A surface O atom (bonded to 2 Si, and to Al of the adsorbate; 1.5 Å below the adsorbate-free surface's top heavy atom) beside intact adsorbed AlCl3 on amorphous SiO2 with 4.1 Si-CH3 per nm² (coverage 0.69 per nm²) was studied in HSE06 ΔSCF on r2SCAN+rVV10 geometries (remark: its lab check passed, but had no case like this; one small patch, and a learned potential made the glass), where its core-level O 1s binding energy (from the vacuum level of the adsorbate-free surface, calibrated to one measured line) equals 538.44 eV and its core-level O 1s binding-energy shift (relative to the substrate's own line) equals 1.16 eV.
Within r2SCAN ΔSCF on r2SCAN+rVV10 geometries, an O atom (bonded to C and Si, and to Cu of the surface) of intact adsorbed SiMe3(OMe) on uncovered (111) face of copper (coverage 1.14 per nm²) (remark: its lab check passed, but had no case like this) is found to have a core-level O 1s binding energy (from the Fermi level, calibrated to one measured line) of 532.25 eV.
Within PBEsol ΔSCF on r2SCAN+rVV10 geometries, fluorinated wurtzite ZnO(10-10), with 11.9 F per nm² (remark: its lab check passed, but had no case like this; the surface is metastable, as it has a lower form) is found to have a core-level O 1s binding energy (interior line, about 6 Å deep, from the vacuum level, calibrated to one measured line) of 537.19 eV.
Within PBEsol ΔSCF on r2SCAN+rVV10 geometries, a surface O atom (bonded to 4 Hf; 2.5 Å below the surface's top heavy atom; one of 8 alike) of fluorinated monoclinic HfO$_2$(001) with 7.6 × 10¹⁴ bridging F atoms/cm² (remark: its lab check passed, but had no case like this; one of several forms of this termination; the surface is metastable, as it has a lower form) is found to have a core-level O 1s binding energy (from the vacuum level, calibrated to one measured line) of 536.91 eV and a core-level O 1s binding-energy shift (relative to the substrate's own line) of 0.40 eV.
Within r2SCAN ΔSCF on r2SCAN+rVV10 geometries, a surface O atom (bonded to H and 2 Al, and to Zr of the adsorbate; donating an H bond to O; 1.3 Å below the adsorbate-free surface's top heavy atom) beside intact adsorbed ZrCl4 on OH-terminated amorphous Al$_2$O$_3$ (7.2 OH nm⁻²) (coverage 0.90 per nm²) (remark: its lab check passed, but had no case like this; one small patch, and a learned potential made the glass; the surface is metastable, as it has a lower form; a bond of the surface opens) is found to have a core-level O 1s binding energy (from the vacuum level of the adsorbate-free surface, calibrated to one measured line) of 537.31 eV, a core-level O 1s binding-energy shift (relative to the substrate's own line) of 1.28 eV, an initial-state part of the O 1s shift (relative to the substrate's own line) of 1.09 eV and a final-state (screening) part of the O 1s shift (relative to the substrate's own line) of 0.19 eV.
A surface O atom (bonded to 3 Ru, and to Al of the adsorbate; 0.2 Å above the adsorbate-free surface's top heavy atom) beside intact adsorbed AlHMe2 on 0.25 ML O(hcp)/Ru(0001)-(2×2) (coverage 0.99 per nm²) was studied in r2SCAN ΔSCF on r2SCAN+rVV10 geometries (remark: its lab check passed, but had no case like this; partly dissociated, with a bond stretched by over 18%; at best metastable, as a reacted form is lower), where its core-level O 1s binding energy (from the Fermi level, calibrated to one measured line) equals 530.47 eV.
Within HSE06 ΔSCF on r2SCAN+rVV10 geometries, an O atom (in a molecule with no bond to the surface; bonded to H and C; donating an H bond to O) of intact adsorbed HCOOH on silicon (100) surface (2×1) whose dimers each carry one hydrogen atom and one OH group, with all the groups on the same side of the row (coverage 0.85 per nm²) (remark: at best metastable, as a reacted form is lower; less sure, as electrons probably drifted into a level that the hole pulls down) is found to have a core-level O 1s binding energy (from the vacuum level of the adsorbate-free surface, calibrated to one measured line) of 538.37 eV.
An added O atom (bonded to 6 Ti at 2.16 to 2.27 Å; 4.3 Å into the electrode from the electrode's outer plane) at O on N's site (4.3 Å into the electrode from the electrode's outer plane) in a stack of metal-insulator-metal stack of monoclinic (010) ZrO$_2$ with (001) TiN electrodes and an additional oxygen dose of 5.5 × 10¹⁴ atoms/cm² was studied in LAK ΔSCF on r2SCAN geometries (remark: atoms' shifts narrowly missed their lab check; one small model of the interface), where its core-level O 1s binding energy (from the Fermi level, calibrated to one measured line) equals 531.33 eV.
Within PBEsol ΔSCF on r2SCAN+rVV10 geometries, a surface O atom (bonded to In, and to C and Al of the adsorbate; 0.7 Å above the adsorbate-free surface's top heavy atom) beside reacted AlMe2Cl (split into CH3AlCl (on O) and CH3 (on O)) on bare amorphous InGaZnO4 (coverage 0.86 per nm²) (remark: its lab check passed, but had no case like this; one small patch, and a learned potential made the glass; other products may be lower) is found to have a core-level O 1s binding energy (from the vacuum level of the adsorbate-free surface, calibrated to one measured line) of 538.16 eV and a core-level O 1s binding-energy shift (relative to the substrate's own line) of 2.07 eV.
Within PBEsol ΔSCF on r2SCAN+rVV10 geometries, an O atom (bonded to C) of intact adsorbed CoCp(CO)2 on uncovered (111) face of iridium (coverage 0.98 per nm²) (remark: its lab check passed, but had no case like this; partly dissociated, with a bond stretched by over 18%; at best metastable, as a reacted form is lower) is found to have a core-level O 1s binding energy (from the Fermi level, calibrated to one measured line) of 531.27 eV.
Within HSE06 ΔSCF on r2SCAN+rVV10 geometries, an O atom (in CHO2; bonded to C, and to Zr of the surface; one of 2 alike) of reacted HCOOH (split into CHO2 (on Zr) and H (on O)) on pristine ($\bar{1}$11) facet of m-ZrO$_2$ (coverage 0.75 per nm²) (remark: its lab check passed, but had no case like this; other products may be lower) is found to have a core-level O 1s binding energy (from the vacuum level of the adsorbate-free surface, calibrated to one measured line) of 537.43 eV and a core-level O 1s binding-energy shift (relative to the substrate's own line) of 2.25 eV.
An O atom (bonded to C, and to Ta of the surface; O-C 1.20 Å, O-surface Ta 2.27 Å; one of 2 alike) of intact adsorbed Mo(CO)6 on clean, distorted cubic TaN(100) surface (coverage 0.65 per nm²) was studied in PBEsol ΔSCF on r2SCAN+rVV10 geometries (remark: its lab check passed, but had no case like this; the thin slab distorts; the surface is metastable, as it has a lower form; the slab is probably too thin, so it may be 0.4 eV off), where its core-level O 1s binding energy (from the Fermi level, calibrated to one measured line) equals 532.86 eV.